Within Boltzmann equation in r²SCAN+U, orthorhombic chromium(III) phosphate (#65) (temperature: 300, grain: 20) is found to have a mean relative phonon linewidth at 300 K (BTE, r2SCAN+U) of 1.11 % and a wave-like tunneling fraction of the lattice thermal conductivity at 300 K from the Boltzmann transport equation with r2SCAN+U of 0.75 %.
rhombohedral Ge₂NiO₆Zn (#146) (temperature: 300) was studied in Boltzmann equation in r²SCAN+U, where its mean relative phonon linewidth at 300 K (BTE, r2SCAN+U) equals 1.55 % and its wave-like tunneling fraction of the lattice thermal conductivity at 300 K from the Boltzmann transport equation with r2SCAN+U equals 2.90 %.